When the (001) face of BiGaO3 (space group P21/c, No. 14) (3.8 Å thick film) is calculated with DFT-PBEsol, the ionization energy is 5.97 eV. We ran DFT (r2SCAN) on the (001) face of Y2GeSb (space group Cmcm, No. 63) (4.1 Å thick film) and found that its ionization energy is 3.52 eV. We ran HSE12 on the (010) face of Ba2AlSiP (space group P21/m, No. 11) (4.3 Å thick film) and found that its ionization energy is 2.24 eV. We ran HISS on the (10-10) surface of Na2ThF6 (space group P321) (15.6 Å film) and found that its ionization energy is 10.27 eV. When the (110) face of RbAgC2 (space group P4/mmm, No. 123) (18.9 Å thick film) is calculated with r2SCAN+rVV10, the ionization energy is 5.07 eV. When the (10-10) face of Cd6S2Se3Te (space group P31m, No. 157) (19.3 Å thick film) is calculated with DFT (LDA), the ionization energy is 5.90 eV. When the (11-20) face of Ge5SSe3Te (space group R3m, No. 160) (4.0 Å thick film) is calculated with DFT-PBEsol, the ionization energy is 4.84 eV. We ran HSE06@PBE on the (010) surface of SiGe2N4 (space group P21/m) (7.6 Å film) and found that its ionization energy is 6.72 eV. When the (11-20) face of trigonal lithium hexafluorozirconate (10.0 Å thick film) is calculated with hybrid DFT (HSE06), the ionization energy is 9.74 eV. We ran SCAN+rVV10 on a sheet of HfPt2S3Se3 (space group Cm) (3 layers) (remark: doubtful) and found that its ionization energy is 5.75 eV. We ran hybrid DFT (HSE06) on the (010) face of Ag2PbBr4 (space group C2/m, No. 12) (11.2 Å thick film) and found that its ionization energy is 6.53 eV. When the (100) face of Pb4SnSSe4 (space group I4/m, No. 87) (9.5 Å thick film) is calculated with DFT (LDA), the ionization energy is 4.71 eV. When the (100) face of K2CdGeSe4 (space group I-42m, No. 121) (4.0 Å thick film) is calculated with DFT (r2SCAN), the ionization energy is 5.73 eV. When the (010) surface of MgCdS2 (space group Pmmn) (13.2 Å film) is calculated with SCAN+rVV10, the ionization energy is 5.56 eV. We ran OFR2 on a sheet of W2Mo3S2Se8 (space group Cm) (2 layers) (remark: doubtful) and found that its ionization energy is 5.12 eV. We ran r2SCAN+D3(BJ) on a sheet of Ca2CdI6 (space group C2/m) (2 layers) and found that its ionization energy is 6.90 eV.